Within r²SCAN+rVV10//rev-vdW-DF2, the reaction HCOOH* → HCO* + OH* on Ir(211) precovered with 1.6 acac per nm² (1.82 nm² cell, acac: acetylacetonate) (remark: not checked against measurements; the layer rearranges into a lower form than its reference; the layer has a lower arrangement that the search missed; the search may have missed a lower arrangement of the layer) is found to have a reaction energy (each species adsorbed separately) of -1.01 eV.